clean Si(111)-2×2 with adatoms, reaction PH2C(CH3)3(g) → PHC(CH3)3* + H* (dissociative adsorption; PHC(CH3)3 goes to the Si rest atom and H to the Si adatom) at an adatom and the nearest rest atom (bare Si and bare Si), 1.54 nm² cell
functional: HSE06-D3(BJ)//r2SCAN+rVV10
remark: r2SCAN+rVV10 missed its lab check on barriers; the path was followed in a higher electronic state
transition-state energy relative to the separated reactants: -1.09 eV
backward reaction barrier: 1.26 eV